Simulation summary

- substrate-free (001) film of beta-Ga2O3 (C2/m) made up of 2 cationic layers, pristine surface, indexed using lattice parameters 12.2, 3.0 and 5.8 Å: LDA on r²SCAN+rVV10 geometries (remark: not checked against measurements; the film left that phase as it relaxed, and what it became depends on the search) surface excess energy per unit area relative to the parent crystal, averaged over both sides 1.087 J/m^2, energy relative to the bulk β (C2/m) phase 631.8 meV per cation, abs(E_vac(top face) − E_vac(bottom face)) 0.00 eV
- slab model of the orthorhombic Pca21 ZrO2 (001) surface (free-standing, 6 cation layers), c is the polar axis, 2 O per 27 Å² exchanged for F on each surface (2 F per O), faces assigned from the as-cleaved polarization: PBEsol on r²SCAN+rVV10 geometries (remark: not checked against measurements; the film left that phase as it relaxed, and what it became depends on the search) area-normalized excess energy ΔE/2A (average of both faces, relative to the crystal and free HF and H2O at 0 K) -1.394 J/m^2, energy with respect to the bulk monoclinic (P21/c) phase and isolated HF and H2O molecules at 0 K -334.7 meV per cation, E_vac(P+ face) − E_vac(P− face) 0.00 eV